Computed values

DFT-r2SCAN predicts that Np2Se4S (No. 137) has an atomic volume of 22.9 A^3/atom.

r2SCAN+rVV10 predicts that ThSn2S4 (No. 122) has an atomic volume of 23.1 A^3/atom.